Simulation summary

At the r²SCAN+rVV10 level, CaSn2Te3 in P-3m1 shows a mn* parallel to the (001) plane of 0.21 m_e and a me*[001] of 0.85 m_e.

According to r²SCAN+rVV10, F8 Pb2 Th1 in C2/m has a me* at 16° from the (100) plane normal of 0.79 m_e, an electron effective mass me* along the b direction of 0.86 m_e and an electron effective mass in a direction tilted 16 degrees from the c axis of 1.4 m_e.

At the r2SCAN level, Ga2 Hf1 O8 Sr3 in P-3m1 shows a mn* parallel to the (001) plane of 0.43 m_e and a me*[001] of 0.44 m_e.

According to r2SCAN, Al1 Bi2 O6 Sc1 in P2_1/c has an electron effective mass at 4° from c* of 0.47 m_e, an electron effective mass me* along the b direction of 0.65 m_e and a me* (4° from [100]) of 1.1 m_e.

At the r2SCAN level, In2 O6 Rb3 Tl1 in C2/m shows an a-axis electron effective mass of 0.30 m_e, an electron effective mass me* along the b direction of 0.31 m_e and a me* (⊥ ab) of 0.40 m_e.

According to r²SCAN+rVV10, Br1 I2 Li2 Na1 in Cmc2_1 has an a-axis electron effective mass of 0.37 m_e, an electron effective mass me* along the b direction of 0.38 m_e and a me*[001] of 0.38 m_e.

According to r2SCAN, F2 Ge2 O3 in P-1 has an electron effective mass at 15° from [110] of 0.33 m_e, an electron effective mass at 14° from [101] of 0.37 m_e and an electron effective mass at 18° from [011] of 0.39 m_e.

According to r²SCAN+U, Ce1 Li1 O4 Ti1 in P4/nmm has a mn* parallel to the (001) plane of 0.67 m_e.

According to r2SCAN, yttrium digermanate in C2/m has an electron effective mass in a direction tilted 31 degrees from the c axis of 0.41 m_e, an electron effective mass me* along the b direction of 0.50 m_e and a me* at 31° from the (100) plane normal of 0.51 m_e.

According to r²SCAN+rVV10, C6H7IO3 in P2_1 has a me* (⊥ ab) of 1.4 m_e, an a-axis electron effective mass of 7.2 m_e and an electron effective mass me* along the b direction of 9.0 m_e.

At the r2SCAN level, Na2IrH2F8 in C2/m shows an electron effective mass me* along the b direction of 45 m_e.

At the r²SCAN+rVV10 level, Ac2 Ce1 Se6 Tl3 in C2/m shows a me* (3° from [100]) of 8.3 m_e, an electron effective mass me* along the b direction of 10 m_e and an electron effective mass at 3° from c* of 32 m_e.

According to r2SCAN, AgPbSF in P4/nmm has a mn* parallel to the (001) plane of 0.81 m_e and a me*[001] of 1.4 m_e.

At the r2SCAN level, O2 Sm2 Te1 in I4/mmm shows a mn* parallel to the (001) plane of 2.0 m_e and a me*[001] of 24 m_e.

At the r²SCAN+U level, F1 Mn1 O1 in C2/m shows an electron effective mass me* along the b direction of 0.70 m_e, a me* (⊥ ab) of 2.4 m_e and an a-axis electron effective mass of 22 m_e.

According to r2SCAN, Na2 O2 Se2 U1 in C2/m has an electron effective mass me* along the b direction of 3.9 m_e.

At the r²SCAN+rVV10 level, At1 La1 O2 Sr1 in P2_1/m shows a me*[001] of 0.27 m_e, an electron effective mass me* along the b direction of 0.28 m_e and an effective mass of electrons normal to the (100) plane of 0.52 m_e.

According to r²SCAN+U, Ca2 Cr1 O6 Ru1 in C2/m has a me* at 4° from the (100) plane normal of 0.74 m_e, an electron effective mass in a direction tilted 4 degrees from the c axis of 1.9 m_e and an electron effective mass me* along the b direction of 2.1 m_e.

At the r²SCAN+U level, VOF in P2/m shows an electron effective mass at 15° from c* of 1.6 m_e, an electron effective mass me* along the b direction of 2.2 m_e and a me* (15° from [100]) of 9.9 m_e.

According to r²SCAN+rVV10, Cr1 Cs1 Ge1 Te3 in P2_1/m has an electron effective mass me* along the b direction of 0.62 m_e, an electron effective mass at 18° from c* of 0.74 m_e and a me* (18° from [100]) of 2.7 m_e.

At the r2SCAN level, B6 Ba1 Li3 Na1 O12 in R-3 shows a mn* parallel to the (001) plane of 0.64 m_e and a me*[001] of 0.69 m_e.

According to r²SCAN+rVV10, C13H9Cl2N5O2S in P-1 has a me* at 10° from b of 4.9 m_e, an electron effective mass at 18° from [101] of 10 m_e and an electron effective mass at 18° from [10−1] of 26 m_e.

At the r²SCAN+rVV10 level, Br5 K1 Pb2 in I4/mcm shows a mn* parallel to the (001) plane of 0.37 m_e and a me*[001] of 12 m_e.

According to r2SCAN, Eu1 Fe1 O1 Se1 in Cmc2_1 has a me*[001] of 0.77 m_e, an a-axis electron effective mass of 1.5 m_e and an electron effective mass me* along the b direction of 9.6 m_e.

At the r²SCAN+rVV10 level, C6H8ClCuN2 in C2/c shows a me* (18° from [100]) of 11 m_e, an electron effective mass me* along the b direction of 17 m_e and an electron effective mass at 18° from c* of 26 m_e.

According to r²SCAN+rVV10, C6H14O9 in C2/c has an electron effective mass at 30° from [101] of 3.9 m_e, an electron effective mass at 4° from [10−1] of 7.4 m_e and an electron effective mass me* along the b direction of 9.3 m_e.

At the r²SCAN+rVV10 level, Ag2 Ba2 Np1 S5 in C2/m shows an electron effective mass at 13° from c* of 3.0 m_e, an electron effective mass me* along the b direction of 5.4 m_e and a me* (13° from [100]) of 8.6 m_e.

At the r2SCAN level, GeO2 in C2/c shows a me* at 10° from the (100) plane normal of 0.42 m_e, an electron effective mass in a direction tilted 10 degrees from the c axis of 0.52 m_e and an electron effective mass me* along the b direction of 0.60 m_e.

According to r2SCAN, Cd2 Cs3 F9 Pb1 in P-3m1 has a mn* parallel to the (001) plane of 0.53 m_e and a me*[001] of 0.70 m_e.

According to r²SCAN+rVV10, As1 Cd1 Cl6 Rb1 in P312 has a mn* parallel to the (001) plane of 2.0 m_e and a me*[001] of 1.4 m_e.

According to r²SCAN+U+rVV10, Br6 Cd2 Mn1 in P-31m has a mn* parallel to the (001) plane of 0.31 m_e and a me*[001] of 0.38 m_e.

According to r2SCAN, C1 N5 O2 Rb1 in Cc has a me*[001] of 6.5 m_e.